Cu3SiO5 (P2_1/m) by r2SCAN → enthalpy of formation -1.41 eV atom⁻¹
K3CoSn4 (Pmmn) by r2SCAN → enthalpy of formation -0.16 eV atom⁻¹
Zr2PtSb4 (Pbam) by r2SCAN+rVV10 → enthalpy of formation -0.45 eV atom⁻¹
K4BeP2 (Fdd2) by r2SCAN → enthalpy of formation -0.48 eV atom⁻¹
IrSiTe (P2_1/c), spin-paired calculation by r2SCAN+rVV10 → enthalpy of formation -0.55 eV atom⁻¹
InGa3O6 (Cm) by r2SCAN → enthalpy of formation -1.93 eV atom⁻¹
Mn5Al2Si3 (Pmmm) by r2SCAN → enthalpy of formation -0.27 eV atom⁻¹
Ru2VO4F2 (Pbcn) by r2SCAN+U → enthalpy of formation -1.84 eV atom⁻¹
CaRu2 (Fd-3m) by r2SCAN → enthalpy of formation 0.10 eV atom⁻¹
Li2CdGe (Fm-3m) by r2SCAN+D4 → enthalpy of formation -0.25 eV atom⁻¹
LaYSc2O6 (Pmn2_1) by r2SCAN → enthalpy of formation -3.83 eV atom⁻¹
half-Heusler MgNiSb (F-43m) by r2SCAN → enthalpy of formation -0.44 eV atom⁻¹
YTiBO5 (P-1), spin-paired calculation by r2SCAN → enthalpy of formation -3.29 eV atom⁻¹
CrHfO5 (C2) by r2SCAN+rVV10 → enthalpy of formation -2.59 eV atom⁻¹
La2AlSe5 (P4/mmm) by r2SCAN+rVV10 → enthalpy of formation -1.62 eV atom⁻¹
Sc3Si4Bi3 (P-62m) by r2SCAN+rVV10 → enthalpy of formation -0.45 eV atom⁻¹
W2Au3P6 (Pmn2_1), spin-paired calculation by r2SCAN+rVV10 → enthalpy of formation -0.17 eV atom⁻¹
Li10ZnSn4Te5Se9 (R3) by HSEsol → enthalpy of formation -0.78 eV atom⁻¹
Ni3Ga2As (P-6m2) by r2SCAN → enthalpy of formation -0.35 eV atom⁻¹
Sc2MoO6 (P2_12_12_1) by r2SCAN → enthalpy of formation -3.07 eV atom⁻¹
CaZn2CoTe4 (P3m1) by r2SCAN → enthalpy of formation -0.72 eV atom⁻¹
LiReO4 (C2221) by r2SCAN → enthalpy of formation -1.98 eV atom⁻¹; vs experimental value: LiReO4 (phase not stated): formation enthalpy = -1060.4 kJ/mol, or -1.8317 eV/atom (298.15 K)
Mg3WP4 (P-3) by r2SCAN+rVV10 → enthalpy of formation -0.52 eV atom⁻¹
ScZr6TiB16 (P6/mmm) by r2SCAN → enthalpy of formation -1.05 eV atom⁻¹